DFT results

Task: estimate the r²SCAN+rVV10 result for TcIn₃₆Te₁₈Se₁₇ (#156).
Answer: density 5.70 g/cm3, decomposition energy (negative if stable) 62 meV per atom and E_coh 3.15 eV per atom

Q: What does r2SCAN give for ZrGa₁₂In₈La₁₁O₄₈ (#22)?
A: The volume per atom is 13.5 Å³ per atom.